Computed values

hydroxylated monoclinic ZrO2(-111), with 4.5 bridging OH per nm², reaction O-H* + HfCp(OMe)3 → O-Hf(C5H5)(OMe)2* + MeOH (HfCp(OMe)3 = (cyclopentadienyl)trimethoxohafnium), 1.33 nm² cell, gas at 10 Pa by transition-state theory on r2SCAN+rVV10 (remark: this method missed its lab check on sticking probabilities; a lower path may exist; includes a rearrangement of the surface; with estimated vibrations) → lg(A/s⁻¹) for the forward reaction of the adsorbed reactant, T = 250 °C 11.6, decadic logarithm of the rate coefficient in s⁻¹ for reaction out of the adsorbed state at 250 °C 1.6